First-principles data

At the r2SCAN+rVV10 level, a V_S–H complex near the a-Al$_2$O$_3$/1L-MoS$_2$ interface (1.5 Å from interface 1, on the MoS$_2$ monolayer side) (remark: one site in one model; one charge is only metastable; the same calculation in HSE06 missed its lab check) shows a (-1/-2) charge transition level above the VBM of monolayer MoS$_2$ of 2.08 eV.